1. Al4CO4 in Cmc21, +1.5% uniaxial strain along [001], other dimensions held: MACE-MPA-0 (machine-learned potential) E(ε) − E(0) 1.826 meV/atom, applied uniaxial stress (σ > 0 for tension) 3.097 GPa
2. monoclinic ScTiTa2O8 in P2, on the lattice of LuScTa2O8: r2SCAN mean nearest-neighbour distance 1.980 angstrom, avg. NN distance at the Ti site (6 neighbors) 2.113 angstrom
3. tetragonal CrTeO6 in P4/mmm: CHGNet 0.3.0 (machine-learned potential) B_0 134 GPa
4. orthorhombic Cs2Ag2ZrSe4 in C222: GAM (remark: doubtful) hole effective mass m_h* harmonically averaged over directions 0.935 m_0
5. tetragonal LiCu2AgZrSe4 in P-42m: r2SCAN V/N 23.1 Å³/atom
6. tetragonal Nb6MoRu in I4/mmm, +1.2% shear strain between [110] and [001]: r²SCAN+rVV10 DOS within ~0.2 eV of E_F 0.619 states/eV per atom
7. monoclinic In5AlNAs5 in Cm: PBEsol V/N 24.6 Å³/atom
8. Ti2W7 in P-3m1: r2SCAN DOS within ~0.2 eV of E_F 0.726 states/eV per atom
9. tetragonal Ag4Ir5 in I4/mmm: r2SCAN crystallographic density D_x 16.57 g/cc, mean nearest-neighbour distance 2.713 angstrom, lattice parameter a 2.752 angstrom, lattice parameter c 36.86 angstrom, first-shell ⟨d⟩ at the Ir site 2.874 angstrom
10. LaH2Br in R-3m: PBEsol+D3(BJ) (remark: without LO-TO splitting) ω_max(Γ) 1149 cm⁻¹
11. triclinic C12H4P2Se2 in P-1: HSEsol calculated band gap 1.35 eV
12. hexagonal HfPdSb in P-62m, +1% biaxial strain in the (0001) plane: rMS-RPBEl DOS within ~0.2 eV of E_F 0.726 states/eV per atom, E(ε) − E(0) 1.604 meV/atom, average of the two in-plane principal stresses (tension taken as positive) 1.410 GPa
13. tetragonal La2MnPt3As4 in P-4m2, spins alternating (001) planes: r2SCAN lattice parameter a 4.447 angstrom, lattice parameter c 10.07 angstrom, crystallographic density D_x 10.16 g/cc, mean nearest-neighbour distance 2.689 angstrom
14. trigonal Rh5Cu in P-3m1: HSE06 DOS within ~0.2 eV of E_F 0.846 states/eV per atom
15. tetragonal Rb3MnO4 in I-42m, at 2 GPa: HSE06 maximum atom-resolved spin moment 1.783 μ_B
16. orthorhombic La4GeSi3 in Pmm2, +1.5% biaxial strain in the (001) plane, other dimensions held: HISS DOS within ~0.2 eV of E_F 0.645 states/eV per atom, E(ε) − E(0) 6.756 meV/atom, average of the two in-plane principal stresses (tension taken as positive) 2.721 GPa
17. MgZn3S3Te in P3m1, +6.75% shear strain between [0001] and [1-100]: PBEsol hole effective mass m_h* harmonically averaged over directions 0.294 m_0, E(ε) − E(0) 5.146 meV/atom, shear stress 0.919 GPa
18. rhombohedral CdPbO3 in R-3: SevenNet-0 (machine-learned potential) V/N 14.7 Å³/atom
19. orthorhombic BiPTe in Pnma: PBEsol E_form 0.06 eV/atom
20. hexagonal molybdenum phosphide, +2% biaxial strain in the (11-20) plane: LDA DOS within ~0.2 eV of E_F 0.418 states/eV per atom, average band velocity magnitude at E_F 5.906 10⁵ m/s
21. tetragonal Sc2FeAl4Si2 in I4/mmm: r2SCAN DOS within ~0.2 eV of E_F 0.437 states/eV per atom, shear modulus (VRH average) 64.40 GPa, modulus of elasticity (Hill average) 160.6 GPa, C11 185.1 GPa, C12 62.15 GPa, C13 61.81 GPa
22. monoclinic SrCaAs4O8 in Cm: MACE-MPA-0+D3(BJ) (machine-learned potential) (remark: without LO-TO splitting) ω_max(Γ) 759 cm⁻¹
23. monoclinic Pd8SbP2 in C2/m, +1.5% biaxial strain in the (100) plane: PBEsol DOS within ~0.4 eV of E_F 0.400 states/eV per atom, E(ε) − E(0) 5.527 meV/atom, average of the two in-plane principal stresses (tension taken as positive) 3.779 GPa
24. tetragonal Co3GaAl2 in I4/mmm, I4/mmm order with 67% unlike pairs: PBEsol V/N 11.3 Å³/atom
25. YCuS2 in C2/m: r2SCAN calculated minimum direct band gap 1.742 eV
26. tetragonal Zr5S4 in I4/m, at 5 GPa: r2SCAN volume strain ε_V -4.746 %
27. monoclinic Cd4ZnSe3STe in C2, Imm2 order with 40% unlike pairs: HSE06 calculated band gap 1.35 eV
28. orthorhombic V2Pd3Pt3 in Fmmm: LDA+SOC DOS within ~0.2 eV of E_F 1.146 states/eV per atom, maximum atom-resolved spin moment 1.200 μ_B, maximum on-site orbital magnetic moment (absolute value) 0.046 μ_B
29. Pb4CdS2Se3 in R-3m: PBEsol conduction-band effective mass 0.12 m_0
30. tetragonal Mg2Zn2SSe3 in P-421m: LDA V/N 22.6 Å³/atom
31. monoclinic NaBiW2S8 in C2/m: PBEsol calculated band gap 0.32 eV
32. monoclinic Y4Ru4Ga in C2/m: r2SCAN E_form -0.42 eV/atom